Computed values

DFT (r2SCAN) gives PtSi (platinum monosilicide) in F-43m, no. 216 (under an applied pressure of 12 GPa) an electronic density of states near the Fermi level (within about 0.2 eV) of 0.369 states/eV per atom and a mean Fermi velocity ⟨v_F⟩ of 10.24 10⁵ m/s. DFT (PBEsol) predicts that NbMoN2 in P3m1 (+1.5% shear strain between [1-100] and [0001]) has an electronic density of states near the Fermi level (within about 0.2 eV) of 0.323 states/eV per atom.